Simulation summary

Q: What does r2SCAN with independent particles and HSE06's gap, where absorption reaches 1 per μm give for BaTeS3 in P2_1/m (remark: 0.37 eV above the gap)?
A: The photon energy at which absorption reaches 1 per μm is 2.87 eV.

Task: estimate the DFT (r2SCAN) result for SrPdGe2 in Cmcm.
Answer: density 6.48 g/cm³, energy above competing phases 18 meV/atom, cohesive energy 4.08 eV/atom and states at Fermi level 0.45 per eV per atom

Task: estimate the DFT (r2SCAN) result for SiSe2 in R3.
Answer: density 3.52 g/cm³, energy above competing phases 36 meV/atom and cohesive energy 3.73 eV/atom
In the lab, SiSe2 (Ibam) shows a density of 3.65 g/cm³. In the lab, SiSe2 (phase not stated) shows a cohesive energy of 3.61 eV per atom (heats of formation).

Q: What does DFT (PBEsol) give for CaBC in P-6m2?
A: The magnetic moment is 0.00 μB per atom.

Q: What does hybrid DFT (HSE06) give for Na3Li4Mg3Cl13 in P6_3?
A: The calculated band gap is 6.23 eV.

Task: estimate the DFT (r2SCAN) result for SrAg2Sn2 in I4/mmm.
Answer: density 7.00 g/cm³, energy above competing phases -13 meV/atom, cohesive energy 3.19 eV/atom and states at Fermi level 0.32 per eV per atom

Q: What does hybrid DFT (HSE06) give for LiBa2CuH6 in P4/mmm?
A: The calculated band gap is 1.79 eV.

Task: estimate the r2SCAN+rVV10 result for KMn2PSe in I4mm (remark: or more).
Answer: hole mass in the heaviest direction 50 mₑ

Task: estimate the r2SCAN, from the optical spectrum result for Ti2PNCl2 in P-3m1.
Answer: plasma energy of the free electrons 3.17 eV

Task: estimate the r2SCAN+rVV10 result for CsHBr2 in Cmce.
Answer: formation energy -1.17 eV per atom

Task: estimate the DFT (r2SCAN) result for antiperovskite YPd3B.
Answer: formation energy -0.62 eV per atom

Q: What does strained cells' stresses (PBEsol) give for LiHoS2 in R-3m (temperature: 300, carriers: holes, doping: 19)?
A: The longitudinal modulus, as AMSET was given it is 98 GPa.

Q: What does a calculation of effective masses (r2SCAN on HSE06's structure, without spin-orbit coupling) give for Na2Sn2O3 in R32?
A: The hole mass in the lightest direction is 0.26 mₑ, the hole mass in the heaviest direction is 1.57 mₑ, the holes' distance to the next band at their edge is 2.48 eV, the electrons' least distance to the next band, among the states near their edge is 0.16 eV, the holes' least distance to the next band, among the states near their edge is 2.36 eV and the mean mass of the heavier carrier in r2SCAN is 1.36 mₑ.

Task: estimate the DFT (PBEsol) result for YOsH3 in Cmcm.
Answer: volume 9.9 Å³ per atom

Q: What does DFT (PBEsol) give for ZnP2 in Pna2_1 (carriers: holes, per-atom: 0.05)?
A: The superconducting temperature with 0.05 holes per atom is 7.9 K, the superconducting temperature by anisotropic theory with 0.05 holes per atom is 8.1 K, the electron-phonon coupling λ with 0.05 holes per atom is 0.70 and the logarithmic mean energy of the phonons that couple with 0.05 holes per atom is 21.2 meV.

Task: estimate the r2SCAN+rVV10 result for PdSnSe in Pca2_1.
Answer: calculated band gap 0.00 eV